| formula | space group | case | theory | result |
|---|---|---|---|---|
| CaGaO(BO3) | Ccc2 | (010) surface | DFT-r2SCAN | E_ads(NH3) on a metal or metalloid ion -0.74 eV |
| BaIn2F8 | C2/m | - | DFT-r2SCAN | density 6.07 g/cm³; decomposition energy ΔE_d (compound minus competing phases) -5 meV per atom; cohesion energy 4.48 eV per atom |
| ilmenite-type TlSbO3 | - | - | DD-r²SCANH with spin-orbit coupling | calculated electronic band gap 4.0 eV |
| Sm4Mg3Al | R-3m, rhombohedral | - | DFT-r2SCAN | density 5.30 g/cm³; DOS at the Fermi level 1.00 per eV per atom |
| (112) HfAl surface | Pnma, orthorhombic | - | DFT-r2SCAN | workfunction 4.0 eV |
| Y3NiSi3 | Imm2, orthorhombic | - | DFT-r2SCAN | shear modulus of elasticity 56 GPa; Young's modulus 142 GPa |
| Mg3RuO6 | R-3 | (21-31) surface | DFT-r2SCAN | surface energy 1.0 J/m² |
| sodium antimony disulfide | C2/m, monoclinic | - | DFT-r2SCAN | enthalpy of formation -0.8 eV per atom |